Relaxed structures from a DFT study of a Ga vacancy near the interface of Al2SiO5 on GaN(0001)

They can include metastable forms and reference structures, such as a clean host or a free molecule. Learned potentials proposed many of the starting structures, and made any amorphous part.

A periodic cell (Al30Ga74H4N75O76Si15, charge -1), relaxed in r2SCAN:
274
Lattice="11.4785 0 0 -0.4415 11.47 0 0.5053 -0.5656 23.5528" pbc="T T T"
N 3.585 0.91 0.039
N 7.31 8.769 0.018
N 1.007 10.139 0.044
N 0.462 1.672 0.064
N 2.662 3.928 0.093
N 10.293 7.861 0.051
N 9.414 10.906 0.077
N 8.068 5.552 0.314
H 7.357 6.277 0.389
Ga 8.455 0.723 0.485
Ga 5.389 1.477 0.49
Ga 7.535 3.764 0.538
Ga 4.482 4.476 0.587
Ga 1.414 5.295 0.626
Ga 9.856 6.036 0.598
Ga 3.652 7.528 0.566
Ga 0.588 8.332 0.65
Ga 5.869 9.779 0.574
Ga 2.831 10.542 0.6
Ga 2.236 2.17 0.696
Ga 10.674 3.014 0.65
Ga 8.957 9.095 0.728
Ga -0.315 11.385 0.719
N 8.478 0.67 2.478
N 5.397 1.428 2.479
N 7.594 3.695 2.534
N 3.615 7.554 2.548
N 5.845 9.872 2.542
N 2.295 2.174 2.624
N 10.695 2.97 2.6
N 4.506 4.468 2.558
N 1.439 5.284 2.583
N 9.866 6.039 2.588
N 0.573 8.327 2.589
N 8.971 9.094 2.648
N 2.764 10.605 2.564
N -0.335 11.371 2.64
N 6.723 6.789 2.688
Ga 8.061 5.506 3.098
Ga 4.954 6.269 3.124
Ga 7.166 8.576 3.148
Ga 6.721 0.173 3.161
Ga 3.651 0.91 3.195
Ga 8.914 2.447 3.17
Ga 5.835 3.208 3.164
Ga 2.752 3.981 3.194
Ga 11.155 4.757 3.214
Ga 1.887 7.051 3.232
Ga 10.287 7.81 3.235
Ga 4.09 9.327 3.181
Ga 1.012 10.105 3.235
Ga 9.358 10.888 3.221
Ga 0.531 1.691 3.252
N 6.727 0.173 5.133
N 8.934 2.447 5.135
N 5.837 3.216 5.129
N 8.063 5.506 5.12
N 4.946 6.273 5.121
N 7.168 8.587 5.143
N 4.077 9.34 5.149
N 3.637 0.918 5.16
N 0.545 1.683 5.203
N 2.746 3.975 5.158
N 11.155 4.745 5.166
N 1.873 7.051 5.183
N 10.28 7.82 5.187
N 0.995 10.11 5.189
N 9.374 10.882 5.173
Ga 7.607 3.73 5.747
Ga 6.721 6.783 5.723
Ga 11.579 -0.102 5.829
Ga 8.489 0.678 5.79
Ga 5.399 1.442 5.775
Ga 2.318 2.196 5.81
Ga 10.693 2.966 5.785
Ga 4.516 4.499 5.761
Ga 1.439 5.26 5.793
Ga 9.82 6.023 5.761
Ga 3.653 7.552 5.785
Ga 0.564 8.331 5.827
Ga 8.929 9.088 5.782
Ga 5.841 9.852 5.773
Ga 2.763 10.606 5.818
N 8.503 0.676 7.745
N 5.385 1.45 7.728
N 10.702 2.966 7.74
N 7.606 3.722 7.714
N 4.507 4.5 7.722
N 1.442 5.264 7.745
N 9.837 6.028 7.715
N 6.709 6.786 7.698
N 3.651 7.551 7.738
N 8.936 9.084 7.745
N 5.832 9.858 7.736
N 11.572 -0.108 7.8
N 2.31 2.192 7.785
N 0.575 8.348 7.785
N 2.752 10.604 7.788
Ga 6.721 0.184 8.336
Ga 8.054 5.526 8.293
Ga 7.158 8.565 8.345
Ga 3.646 0.91 8.409
Ga 0.527 1.686 8.393
Ga 8.939 2.465 8.367
Ga 5.828 3.239 8.352
Ga 2.759 3.995 8.388
Ga 11.156 4.75 8.352
Ga 4.954 6.271 8.387
Ga 1.897 7.047 8.387
Ga 10.278 7.813 8.355
Ga 4.077 9.315 8.418
Ga 9.352 10.855 8.422
Ga 0.996 10.127 8.473
N 8.077 5.541 10.226
N 6.715 0.219 10.261
N 8.951 2.482 10.332
N 5.817 3.256 10.304
N 11.171 4.746 10.308
N 1.902 7.044 10.323
N 10.311 7.805 10.298
N 7.146 8.559 10.291
N 3.641 0.903 10.385
N 0.505 1.682 10.361
N 2.746 3.995 10.361
N 4.942 6.25 10.353
N 4.074 9.288 10.374
N 9.311 10.846 10.409
N 0.983 10.161 10.493
Ga 7.601 3.788 10.843
Ga 9.834 6.031 10.846
Ga 5.408 1.457 10.932
Ga 2.29 2.195 10.884
Ga 6.72 6.77 10.882
Ga 0.586 8.311 10.943
Ga 5.849 9.874 10.886
Ga 8.44 0.706 10.959
Ga 10.701 2.998 10.976
Ga 4.505 4.499 11.042
Ga 1.437 5.29 10.958
Ga 8.91 9.004 11.002
Ga 11.488 -0.074 11.051
Ga 3.646 7.513 11.11
Ga 2.821 10.578 11.117
H 9.003 8.622 12.479
O 6.003 10.353 12.595
O 2.232 2.092 12.747
O 7.573 3.833 12.693
O 9.795 5.674 12.697
O 6.841 6.408 12.673
O 8.346 1.09 12.828
O 5.455 1.816 12.791
O 0.967 8.169 12.755
O 11.086 0.372 12.905
O 11.1 3.154 12.886
O 4.162 4.16 12.915
O 1.19 5.447 12.861
O 3.572 7.069 12.891
O 3.306 10.404 12.884
Al 7.109 2.266 13.405
Al 0.616 1.776 13.517
Al 11.141 4.83 13.488
Al 8.192 5.433 13.499
Al 3.866 2.237 13.602
Al 2.153 6.655 13.79
Al 9.502 0.19 13.884
O 8.136 10.099 13.987
Si 6.448 10.086 14.083
Si 0.552 8.817 14.18
Al 6.352 7.045 14.28
Si 4.276 4.763 14.449
O 1.33 10.203 14.437
Si 2.874 10.783 14.376
O 10.49 8.889 14.451
O 3.465 0.881 14.627
O 8.128 7.043 14.612
O 5.94 8.655 14.609
O 5.562 5.598 14.841
Al 8.833 8.643 14.836
O 8.755 4.487 14.873
O 6.47 -0.275 15.146
O 7.099 2.417 15.073
O 4.082 3.249 15.134
O 2.951 5.517 15.102
O 1.152 7.539 15.082
O 0.794 1.724 15.189
O 11.2 5.245 15.261
O 9.719 0.77 15.461
O 3.552 10.271 15.84
Si 9.767 4.759 16.026
Al 0.097 6.759 16.445
O 8.63 9.285 16.39
Al 1.069 0.836 16.583
Si 6.671 2.45 16.573
Al 5.623 -0.368 16.65
O 5.304 1.529 16.83
Al 3.633 2.417 16.763
O 10.108 3.365 16.838
O 0.77 10.588 16.876
Al 9.491 1.381 17.013
O 1.773 3.527 16.973
Al 2.787 5.063 16.98
O 9.707 6.119 16.951
O 6.606 3.904 17.215
O 2.697 0.99 17.299
O 1.467 6.199 17.43
O 11.156 8.169 17.39
Al 2.662 10.643 17.392
O 7.768 1.61 17.513
Al 11.711 3.253 17.703
O 4.014 3.901 17.75
O 3.895 6.623 17.69
O 6.718 6.8 17.704
O 6.533 10.147 17.74
Si 8.147 9.721 17.813
O 11.313 1.401 17.882
Si 0.39 9.436 17.975
O 9.365 -0.261 18.225
Al 8.43 6.742 18.23
O 2.024 9.065 18.203
O 4.215 10.814 18.21
Si 5.337 6.906 18.519
Al 2.426 7.337 18.465
Al 5.572 4.098 18.604
O 8.456 8.458 18.784
O 11.3 4.125 19.141
Al 5.452 10.078 19.221
O 11.238 10.212 19.207
Al 10.736 0.162 19.265
O 8.816 5.313 19.259
O 4.989 8.318 19.258
Al 7.533 1.73 19.383
O 9.156 2.552 19.416
O 5.407 5.601 19.537
O 6.181 2.804 19.622
Si 9.75 4.095 19.664
O 7.065 0.082 19.944
O 2.087 6.955 20.067
O 10.672 0.91 20.91
O 5.351 10.027 21.086
O 1.748 -0.368 21.307
O 7.661 1.966 21.327
O 1.406 2.569 21.302
O 10.125 3.802 21.281
O 2.331 4.724 21.324
O 9.406 7.354 21.253
O 8.046 9.876 21.279
O 4.598 2.583 21.413
O 6.366 7.51 21.378
O 0.262 8.643 21.444
O 2.95 9.049 21.369
Si 6.228 2.925 21.516
O 6.696 4.454 21.485
O 0.258 6.016 21.452
Si 2.456 6.349 21.51
O 4.081 6.68 21.492
Si 6.76 10.809 21.472
Al 9.424 2.154 21.562
Al 0.45 4.239 21.586
Al 5.728 5.877 21.602
Al 4.635 8.435 21.553
Al 7.95 8.156 21.731
Al 0.824 0.993 21.762
Al 3.046 3.195 21.797
Si 10.873 7.321 21.842
Si 1.537 9.593 21.82
H 4.038 0.346 22.572
H 9.914 10.234 22.613
N 7.183 -0.327 23.237
N 9.451 1.951 23.446
N 6.298 2.673 23.414
N 2.31 6.524 23.369
N 11.678 4.181 23.522
N 5.295 5.625 23.485
N 4.636 8.726 23.511

A periodic cell (Al30Ga74H4N75O76Si15, charge -1), relaxed in r2SCAN:
274
Lattice="11.4785 0 0 -0.4415 11.47 0 0.5053 -0.5656 23.5528" pbc="T T T"
N 3.608 0.969 0.01
N 2.687 3.978 0.043
N 4.943 6.32 -0.001
N 7.239 8.625 0.037
N 0.476 1.66 0.053
N 8.074 5.561 0.057
N 10.328 7.853 0.093
N 9.393 10.865 0.078
Ga 8.461 0.712 0.51
Ga 5.401 1.532 0.515
Ga 3.579 7.564 0.473
Ga 7.568 3.75 0.553
Ga 4.503 4.54 0.649
Ga 1.414 5.282 0.605
Ga 9.871 5.997 0.603
Ga 0.671 8.341 0.565
Ga 5.842 9.83 0.552
Ga 2.846 10.611 0.575
Ga 2.256 2.22 0.689
Ga 10.69 2.991 0.653
Ga 6.683 6.832 0.695
Ga 8.937 9.071 0.723
Ga -0.314 11.372 0.702
N 2.923 7.989 2.334
N 1.303 8.389 2.396
N 8.485 0.65 2.491
N 5.456 1.447 2.482
N 7.615 3.722 2.512
N 4.469 4.367 2.509
N 6.892 6.854 2.545
N 5.811 9.851 2.524
N 2.815 10.771 2.532
N 2.265 2.179 2.609
N 10.685 2.931 2.599
N 1.413 5.203 2.563
N 9.87 5.981 2.567
N 8.981 9.117 2.639
N -0.314 11.325 2.624
Ga 6.715 0.166 3.171
Ga 3.692 1.018 3.193
Ga 0.541 1.668 3.25
Ga 8.896 2.445 3.177
Ga 5.817 3.284 3.158
Ga 2.808 3.962 3.194
Ga 11.148 4.7 3.234
Ga 7.964 5.505 3.187
Ga 7.09 8.548 3.215
Ga 4.022 9.415 3.175
Ga 1.126 10.173 3.216
Ga 9.382 10.89 3.239
Ga 9.963 7.685 3.324
Ga 1.925 6.798 3.385
N 6.721 0.164 5.138
N 8.923 2.445 5.139
N 5.841 3.222 5.131
N 4.056 9.343 5.13
N 3.64 0.934 5.163
N 0.543 1.669 5.202
N 2.737 3.968 5.167
N 11.149 4.729 5.181
N 8.059 5.509 5.152
N 1.86 7.013 5.249
N 10.262 7.806 5.189
N 7.163 8.594 5.168
N 1.002 10.101 5.164
N 9.376 10.878 5.183
N 4.932 6.296 5.258
Ga 4.522 4.547 5.731
Ga 6.661 6.776 5.729
Ga 11.585 -0.11 5.832
Ga 8.479 0.674 5.796
Ga 5.402 1.46 5.778
Ga 2.32 2.201 5.819
Ga 10.685 2.943 5.795
Ga 7.59 3.728 5.769
Ga 9.812 5.987 5.805
Ga 3.682 7.537 5.806
Ga 0.566 8.331 5.818
Ga 8.905 9.102 5.817
Ga 5.822 9.848 5.785
Ga 2.767 10.62 5.821
Ga 1.436 5.212 5.851
N 5.385 1.447 7.734
N 10.696 2.958 7.75
N 7.604 3.72 7.732
N 4.496 4.482 7.741
N 9.838 6.022 7.74
N 6.723 6.793 7.733
N 5.82 9.856 7.747
N 11.569 -0.113 7.801
N 8.498 0.671 7.751
N 2.3 2.188 7.795
N 1.432 5.253 7.785
N 3.625 7.574 7.775
N 0.56 8.347 7.775
N 8.933 9.084 7.763
N 2.745 10.609 7.789
Ga 6.713 0.181 8.344
Ga 8.044 5.527 8.312
Ga 3.643 0.914 8.412
Ga 0.524 1.681 8.402
Ga 8.931 2.46 8.378
Ga 5.817 3.24 8.36
Ga 2.766 3.986 8.406
Ga 11.15 4.737 8.379
Ga 4.944 6.269 8.356
Ga 1.888 7.049 8.4
Ga 10.273 7.812 8.371
Ga 7.149 8.562 8.364
Ga 4.066 9.319 8.438
Ga 9.35 10.857 8.433
Ga 0.992 10.124 8.476
N 8.075 5.538 10.245
N 6.71 0.216 10.272
N 8.947 2.478 10.344
N 5.816 3.252 10.317
N 11.163 4.741 10.329
N 4.935 6.25 10.35
N 1.889 7.044 10.338
N 10.306 7.804 10.311
N 7.143 8.563 10.312
N 3.636 0.903 10.389
N 0.5 1.679 10.371
N 2.738 3.991 10.38
N 4.07 9.294 10.394
N 9.309 10.847 10.417
N 0.978 10.159 10.499
Ga 5.402 1.457 10.938
Ga 2.286 2.193 10.892
Ga 7.596 3.785 10.852
Ga 9.827 6.031 10.86
Ga 6.709 6.768 10.881
Ga 5.844 9.875 10.902
Ga 8.435 0.703 10.968
Ga 10.694 2.992 10.988
Ga 4.503 4.502 11.037
Ga 1.433 5.288 10.967
Ga 0.581 8.311 10.955
Ga 8.905 9.007 11.016
Ga 11.484 -0.076 11.06
Ga 3.644 7.509 11.108
Ga 2.817 10.582 11.125
H 9.024 8.648 12.497
O 6.008 10.351 12.611
O 7.571 3.833 12.703
O 9.791 5.679 12.712
O 6.838 6.413 12.678
O 8.343 1.088 12.84
O 5.449 1.812 12.801
O 2.229 2.089 12.757
O 0.963 8.177 12.769
O 11.082 0.371 12.918
O 11.095 3.155 12.898
O 4.162 4.162 12.918
O 1.186 5.452 12.873
O 3.571 7.077 12.896
O 3.304 10.43 12.894
Al 7.103 2.265 13.407
Al 0.613 1.777 13.522
Al 11.139 4.833 13.492
Al 8.185 5.432 13.504
Al 3.864 2.245 13.607
Al 2.15 6.666 13.79
Al 9.499 0.195 13.9
O 8.136 10.102 14.018
Si 6.448 10.087 14.1
Si 0.551 8.826 14.194
Al 6.348 7.051 14.281
Si 4.275 4.771 14.447
O 1.327 10.216 14.445
Si 2.869 10.8 14.385
O 10.492 8.888 14.482
O 3.458 0.898 14.649
O 8.123 7.044 14.621
O 5.94 8.658 14.632
O 5.558 5.606 14.849
O 8.744 4.487 14.885
Al 8.831 8.64 14.851
O 7.091 2.417 15.075
O 4.079 3.259 15.139
O 2.949 5.524 15.103
O 1.159 7.55 15.093
O 6.468 -0.268 15.158
O 0.786 1.732 15.196
O 11.191 5.254 15.267
O 9.717 0.772 15.479
O 3.548 10.283 15.848
Si 9.76 4.764 16.031
Al 0.096 6.76 16.438
O 8.632 9.252 16.42
Al 1.057 0.83 16.58
Si 6.659 2.454 16.571
Al 5.611 -0.353 16.651
O 5.29 1.538 16.835
Al 3.614 2.42 16.757
O 10.112 3.374 16.845
O 0.755 10.585 16.877
Al 9.481 1.394 17.028
O 1.779 3.522 16.966
Al 2.786 5.063 16.967
O 9.697 6.121 16.959
O 6.604 3.91 17.21
O 2.683 0.989 17.307
O 1.465 6.191 17.419
O 11.157 8.155 17.404
Al 2.655 10.651 17.398
O 7.75 1.605 17.51
Al 0.24 3.25 17.701
O 4.009 3.907 17.75
O 3.893 6.636 17.687
O 6.716 6.81 17.717
Si 8.148 9.718 17.833
O 6.535 10.148 17.753
O 11.315 1.401 17.886
Si 0.383 9.433 17.975
O 9.362 -0.261 18.233
Al 8.432 6.746 18.233
O 2.02 9.072 18.197
O 4.212 10.827 18.214
Al 2.411 7.342 18.444
Si 5.329 6.92 18.517
Al 5.567 4.103 18.594
O 8.448 8.459 18.822
O 11.316 4.114 19.153
Al 5.452 10.092 19.216
O 11.222 10.198 19.208
Al 10.741 0.164 19.259
O 8.827 5.317 19.273
O 4.975 8.33 19.266
Al 7.541 1.749 19.38
O 9.171 2.545 19.36
O 5.396 5.608 19.535
O 6.205 2.839 19.627
Si 9.754 4.079 19.645
O 7.098 0.101 19.958
O 2.04 6.968 20.04
O 10.67 0.905 20.91
O 5.36 10.048 21.07
O 2.331 4.712 21.229
O 1.73 -0.363 21.251
O 7.685 2.005 21.319
O 1.409 2.563 21.287
O 10.108 3.78 21.269
O 9.394 7.335 21.328
O 6.362 7.518 21.332
O 2.943 9.076 21.295
O 8.048 9.876 21.327
O 4.613 2.595 21.391
O 0.218 5.991 21.437
Si 2.45 6.329 21.449
O 0.259 8.632 21.449
Si 6.238 2.948 21.531
Al 0.451 4.22 21.548
O 6.681 4.496 21.499
Al 5.68 5.901 21.541
O 4.066 6.696 21.451
Al 4.616 8.46 21.493
Si 6.763 10.823 21.478
Al 9.438 2.128 21.581
Al 7.931 8.162 21.709
Al 0.83 0.992 21.755
Al 3.054 3.201 21.765
Si 1.538 9.608 21.776
Si 10.886 7.309 21.864
H 4.084 0.433 22.543
H 8.536 5.003 22.59
H 9.893 10.223 22.612
N 7.183 -0.326 23.25
N 2.304 6.491 23.265
N 6.321 2.716 23.397
N 9.466 1.923 23.454
N 11.684 4.157 23.5
N 4.625 8.764 23.454
N 1.535 9.6 23.547

A periodic cell (Al30Ga74H4N75O76Si15, charge -1), relaxed in r2SCAN:
274
Lattice="11.4785 0 0 -0.4415 11.47 0 0.5053 -0.5656 23.5528" pbc="T T T"
N 5.054 6.323 0.021
N 1.069 10.153 0.044
N 3.649 0.958 0.055
N 0.547 1.691 0.062
N 2.767 3.999 0.087
N 10.367 7.867 0.054
N 7.293 8.609 0.128
N 9.461 10.905 0.058
N 8.112 5.598 0.168
Ga 8.524 0.742 0.495
Ga 5.444 1.539 0.519
Ga 7.627 3.747 0.546
Ga 9.958 6.03 0.588
Ga 3.724 7.565 0.646
Ga 5.9 9.876 0.566
Ga 2.891 10.583 0.621
Ga 2.321 2.245 0.724
Ga 10.761 3.024 0.655
Ga 4.579 4.566 0.684
Ga 1.501 5.323 0.651
Ga 0.677 8.342 0.673
Ga 9.033 9.11 0.699
Ga -0.248 11.407 0.72
Ga 6.699 6.839 0.851
N 8.549 0.7 2.477
N 5.478 1.472 2.493
N 7.681 3.72 2.502
N 9.994 6.049 2.537
N 3.624 7.678 2.521
N 5.902 9.944 2.517
N 0.191 -0.053 2.639
N 2.355 2.245 2.649
N 10.767 3 2.603
N 4.588 4.457 2.561
N 1.531 5.321 2.603
N 0.636 8.351 2.607
N 9.099 9.173 2.606
N 2.831 10.683 2.578
N 6.974 6.883 2.803
Ga 8.253 5.464 3.077
Ga 7.295 8.76 3.097
Ga 6.776 0.232 3.162
Ga 3.713 0.98 3.194
Ga 8.989 2.471 3.164
Ga 5.876 3.297 3.163
Ga 2.905 4.071 3.216
Ga 11.275 4.78 3.214
Ga 2.036 7.088 3.242
Ga 10.366 7.836 3.207
Ga 4.136 9.331 3.169
Ga 1.091 10.13 3.227
Ga 9.456 10.948 3.216
Ga 0.616 1.732 3.255
Ga 6.799 6.823 4.813
N 6.763 0.22 5.132
N 8.982 2.465 5.128
N 8.177 5.477 5.054
N 7.24 8.698 5.07
N 3.678 0.956 5.172
N 0.605 1.723 5.212
N 5.881 3.268 5.152
N 2.874 4.063 5.215
N 11.231 4.773 5.172
N 2.017 7.071 5.227
N 10.344 7.836 5.164
N 4.124 9.354 5.162
N 1.041 10.132 5.191
N 9.429 10.917 5.168
Ga 7.65 3.743 5.727
Ga 9.876 6.046 5.739
Ga 8.985 9.109 5.747
Ga 5.874 9.892 5.74
Ga 0.151 -0.072 5.825
Ga 8.527 0.698 5.781
Ga 5.431 1.482 5.778
Ga 2.377 2.253 5.816
Ga 10.737 2.992 5.777
Ga 1.509 5.295 5.818
Ga 0.634 8.344 5.817
Ga 2.801 10.638 5.814
Ga 4.635 4.536 5.922
Ga 3.759 7.621 5.94
N 5.467 6.437 6.087
N 6.335 6.685 7.486
N 8.475 0.676 7.739
N 5.356 1.449 7.738
N 10.67 2.969 7.736
N 7.556 3.695 7.695
N 9.75 6.035 7.69
N 8.857 9.06 7.705
N 5.762 9.878 7.707
N 11.531 -0.114 7.799
N 2.267 2.185 7.798
N 1.388 5.273 7.776
N 0.512 8.358 7.782
N 2.713 10.619 7.795
N 4.423 4.447 7.852
N 3.542 7.584 7.859
Ga 7.927 5.516 8.156
Ga 7.035 8.532 8.187
Ga 6.692 0.185 8.328
Ga 11.091 4.756 8.344
Ga 10.213 7.817 8.331
Ga 3.611 0.918 8.418
Ga 0.485 1.679 8.393
Ga 8.911 2.464 8.36
Ga 5.788 3.214 8.397
Ga 2.668 3.969 8.438
Ga 1.798 7.059 8.431
Ga 9.305 10.838 8.402
Ga 4.751 6.232 8.518
Ga 4.017 9.344 8.456
Ga 0.957 10.131 8.475
N 7.979 5.554 10.126
N 7.062 8.507 10.152
N 6.67 0.205 10.26
N 8.902 2.482 10.328
N 5.771 3.24 10.34
N 11.104 4.746 10.301
N 10.247 7.807 10.279
N 3.597 0.902 10.399
N 0.452 1.675 10.365
N 2.67 3.985 10.407
N 4.856 6.236 10.437
N 1.83 7.042 10.362
N 4.017 9.291 10.404
N 9.256 10.832 10.392
N 0.935 10.159 10.502
Ga 7.554 3.797 10.824
Ga 9.751 6.029 10.794
Ga 5.809 9.848 10.841
Ga 2.235 2.179 10.908
Ga 6.652 6.764 10.868
Ga 8.815 8.985 10.933
Ga 11.433 -0.083 11.049
Ga 8.395 0.699 10.952
Ga 5.365 1.438 10.953
Ga 10.652 2.995 10.976
Ga 1.364 5.289 10.983
Ga 0.514 8.314 10.956
Ga 4.439 4.468 11.074
Ga 2.772 10.584 11.141
Ga 3.567 7.526 11.158
H 8.782 8.606 12.415
O 6.035 10.236 12.562
O 7.54 3.843 12.681
O 9.746 5.678 12.651
O 6.822 6.425 12.657
O 8.302 1.077 12.823
O 5.422 1.801 12.814
O 2.194 2.07 12.77
O 0.938 8.179 12.756
O 11.043 0.369 12.906
O 11.06 3.153 12.886
O 4.117 4.141 12.94
O 1.14 5.446 12.885
O 3.533 7.081 12.936
O 3.307 10.437 12.901
Al 7.082 2.27 13.403
Al 0.571 1.772 13.529
Al 11.076 4.834 13.488
Al 8.166 5.436 13.489
Al 3.831 2.227 13.625
Al 2.122 6.631 13.824
Al 9.464 0.185 13.886
O 8.12 10.088 14.014
Si 6.433 10.059 14.077
Si 0.532 8.817 14.182
Al 6.33 7.044 14.274
O 10.465 8.878 14.424
O 1.316 10.2 14.442
Si 2.859 10.785 14.396
Si 4.263 4.75 14.466
O 8.107 7.029 14.609
O 3.427 0.884 14.665
O 5.928 8.645 14.654
O 8.803 4.481 14.831
O 5.559 5.584 14.828
Al 8.819 8.628 14.844
O 6.433 -0.273 15.105
O 7.104 2.429 15.073
O 2.947 5.511 15.126
O 1.133 7.544 15.093
O 0.763 1.718 15.203
O 4.083 3.241 15.156
O 11.206 5.253 15.266
O 9.689 0.774 15.456
O 3.549 10.268 15.851
Si 9.775 4.759 16.022
O 8.659 9.253 16.409
Al 0.106 6.754 16.463
Al 5.632 -0.362 16.64
Al 1.091 0.822 16.581
Si 6.682 2.453 16.577
O 5.317 1.529 16.835
Al 3.636 2.418 16.787
O 10.12 3.364 16.826
O 9.703 6.118 16.948
O 0.786 10.575 16.883
Al 9.505 1.386 17.013
O 1.807 3.514 16.966
Al 2.806 5.061 17.004
O 6.616 3.911 17.21
O 2.708 0.982 17.323
O 1.483 6.197 17.446
O 11.167 8.159 17.416
Al 2.68 10.638 17.413
O 7.784 1.618 17.516
Al 0.255 3.243 17.677
O 3.914 6.615 17.706
O 6.744 6.796 17.708
O 6.563 10.166 17.732
O 4.032 3.898 17.778
Si 8.174 9.725 17.82
O 11.336 1.399 17.872
Si 0.408 9.43 17.989
O 9.398 -0.259 18.221
Al 8.451 6.75 18.244
O 2.041 9.06 18.216
O 4.243 10.814 18.213
Si 5.363 6.907 18.524
Al 2.445 7.333 18.487
Al 5.6 4.101 18.614
O 8.465 8.469 18.81
O 11.341 4.129 19.108
O 5.024 8.324 19.248
Al 5.488 10.076 19.214
O 11.258 10.212 19.216
Al 10.774 0.174 19.259
O 8.864 5.326 19.279
Al 7.585 1.748 19.393
O 9.212 2.555 19.393
O 5.442 5.605 19.548
O 6.248 2.834 19.635
Si 9.803 4.098 19.654
O 7.161 0.088 19.96
O 2.123 6.964 20.093
O 10.736 0.919 20.906
O 5.404 10.043 21.073
O 1.794 -0.367 21.297
O 7.731 2.001 21.331
O 1.48 2.585 21.297
O 10.18 3.799 21.272
O 2.386 4.746 21.314
O 9.432 7.356 21.319
O 4.669 2.626 21.411
O 0.245 6 21.426
O 6.419 7.532 21.366
O 0.309 8.648 21.442
O 2.996 9.058 21.354
O 8.091 9.862 21.372
Si 6.297 2.958 21.546
O 6.767 4.499 21.5
Si 2.54 6.366 21.526
O 4.151 6.693 21.502
Si 6.81 10.818 21.483
Al 9.496 2.148 21.562
Al 0.521 4.249 21.587
Al 5.765 5.907 21.6
Al 4.674 8.462 21.575
Al 0.901 1.009 21.762
Al 3.115 3.227 21.808
Si 10.93 7.324 21.849
Al 7.979 8.153 21.776
Si 1.587 9.599 21.823
H 4.102 0.402 22.588
H 9.98 10.275 22.592
H 8.5 5.103 22.707
N 7.237 -0.304 23.25
N 9.537 1.952 23.44
N 6.375 2.725 23.413
N 2.386 6.539 23.359
N 11.768 4.184 23.514
N 4.695 8.77 23.497
